Calculated properties

compound & symmetry & case & theory & remark & result \\
\hline
α-potassium lutetium tungstate & - & - & DFT (r2SCAN) & - & static dielectric constant 13.0 \\
trigonal La7Mg2N8 & P-3m1 & - & DFT-PBEsol & - & formation energy -1.25 eV/atom \\
monoclinic CaPr2YZn2(210) surface & P21/m & - & DFT (r2SCAN) & - & surface energy 0.94 J/m2 \\
monoclinic Ag2CdSnSe3S & Cm & - & r²SCAN+rVV10 with the gap of HSE06, with independent particles & - & film's extinction coefficient k at 365 nm 0.54; film's refractive index n at 365 nm 2.73 \\
tetragonal Pt2ZrSe4 & I41/a & gap: G0W0, wavelength: 248, period: 100, width: 30, height: 150 & Meep, on r²SCAN+rVV10 with the gap of G0W0@r²SCAN & - & wire-grid extinction ratio at 248 nm 37.4 dB; wire-grid transmittance at 248 nm 44 % \\
orthorhombic Si2C5 & Pna21 & - & hybrid DFT (HSE06) & - & theoretical band gap 0.83 eV \\
orthorhombic ordered Rb0.5Na0.5AlC2N4 & P21212 & - & DFT (r2SCAN) & - & density 2.76 g/cm³; energy above competing phases 40 meV/atom; cohesive energy 5.43 eV/atom \\
KNa2CoV2O8 & P-3 & - & r²SCAN+rVV10 & - & formation energy -2.28 eV/atom \\
rhombohedral LuBiCl6 & R-3 & - & hybrid DFT (HSE06) & - & theoretical band gap 4.63 eV \\
tetragonal Mg4VO5 & I4/mmm & temperature: 300 & r²SCAN+U & without scattering by spins & lattice thermal conductivity in its best direction at 300 K by the Boltzmann equation in r2SCAN+U 36.66 W/(m K); mean lattice thermal conductivity with one isotope of each element at 300 K by the Boltzmann equation in r2SCAN+U 34.22 W/(m K); lattice thermal conductivity along a at 300 K by the Boltzmann equation in r2SCAN+U 36.66 W/(m K); lattice thermal conductivity along b at 300 K by the Boltzmann equation in r2SCAN+U 36.66 W/(m K); lattice thermal conductivity along c at 300 K by the Boltzmann equation in r2SCAN+U 23.78 W/(m K) \\
Ni2GeO4 & Fd-3m & (100) surface & r²SCAN+U & - & ionization potential 6.97 eV \\
BaSi2-type barium digermanide & - & temperature: 300 & r²SCAN+rVV10 & - & lattice thermal conductivity along c at 300 K by the Boltzmann equation in r2SCAN 1.16 W/(m K) \\